Fe4AlGe(20-1) slab in C2/m, #12 by DFT (r2SCAN) -> E_surf 1.8 J m⁻²
CsYW2O8 in C2/c, (110) surface by DFT (r2SCAN) -> E_surf 0.7 J m⁻²
Pb2AuI7(111) slab in P-1, #2 by r2SCAN+rVV10 -> E_surf 0.2 J m⁻²
VCrGeC(10-12) slab in P-3m1, #164, no spin by DFT-PBEsol -> E_surf 2.0 J m⁻²
MnCoAl5(113) slab in P4/mmm, #123 by DFT (r2SCAN) -> E_surf 1.5 J m⁻²
LaPt3(111) slab in Pm-3m, #221 by DFT (r2SCAN) -> E_surf 1.3 J m⁻²
Bi2OS2(001) slab in P4/nmm, #129 by r2SCAN+rVV10 -> E_surf 0.3 J m⁻²
ordered MgSe0.5S0.5(100) slab in P-4m2, #115 by DFT (r2SCAN) -> E_surf 0.6 J m⁻²
D019 Fe3Ge(21-30) slab by DFT (r2SCAN) -> E_surf 1.7 J m⁻²
hcp La in P63/mmc, (10-11) surface by DFT (r2SCAN) -> E_surf 0.8 J m⁻²
Y2CdGe2(310) slab in P4/mbm, #127 by DFT (r2SCAN) -> E_surf 1.1 J m⁻²
ReFe15Pt40(010) slab in P1, #1 by DFT (r2SCAN) -> E_surf 2.0 J m⁻²
Y3ZrN4 in R-3m, (01-15) surface by r2SCAN+rVV10 -> E_surf 1.9 J m⁻²
Ni7Sn in P-6m2, (11-20) surface by DFT (r2SCAN) -> E_surf 1.8 J m⁻²
AgCuZnSnTe4(102) slab in I-4, #82 by r2SCAN+rVV10 (remark: may be polar) -> E_surf 0.5 J m⁻²
Zr5N6(10-1) slab in C2/m, #12 by DFT (r2SCAN) -> E_surf 1.3 J m⁻²
Sc4RhIn3(321) slab in Im-3m, #229 by DFT (r2SCAN) -> E_surf 1.1 J m⁻²
L21 YPd2Sn(100) slab by DFT (r2SCAN) (remark: perhaps lowered by a distortion) -> E_surf 1.2 J m⁻²
Ag4Zn3Al2 in P-1, (010) surface by r2SCAN+rVV10 -> E_surf 1.2 J m⁻²
Pd3Bi2S2(001) slab in C2/m, #12 by RPBE -> E_surf 0.1 J m⁻²
Y17Ir6AsO36(001) slab in P1, #1 by DFT (r2SCAN) -> E_surf 1.1 J m⁻²
MgNi27Si26(211) slab in Pm-3m, #221, no spin by DFT (r2SCAN) (remark: perhaps lowered by a distortion) -> E_surf 0.7 J m⁻²
Bi3Ta12SbO36 in Cm, (110) surface by DFT (r2SCAN) -> E_surf 1.0 J m⁻²
Dy3Sb2Te(103) slab in Immm, #71 by r2SCAN+rVV10 -> E_surf 0.7 J m⁻²
CsMo3Cl7 in P-31c, (2-1-14) surface by r2SCAN+U+rVV10 -> E_surf 0.2 J m⁻²
K2PdAs2(100) slab in Cmcm, #63 by r2SCAN+rVV10 -> E_surf 0.5 J m⁻²
Sc3Ir2In3(20-21) slab in P-62m, #189 by DFT (r2SCAN) -> E_surf 1.3 J m⁻²
Ga8BiSb7 in F-43m, (311) surface by r2SCAN+rVV10 -> E_surf 0.7 J m⁻²
Ca2Al3Ge(10-17) slab in R-3m, #166 by DFT (r2SCAN) -> E_surf 0.8 J m⁻²
Mg8Al(100) slab in I4/mmm, #139 by r2SCAN+rVV10 -> E_surf 0.9 J m⁻²
Sr2Pd2Sb(010) slab in C2/c, #15 by DFT (r2SCAN) -> E_surf 0.7 J m⁻²
TaGeSi(10-11) slab in P3_212, #153 by DFT (r2SCAN) -> E_surf 1.8 J m⁻²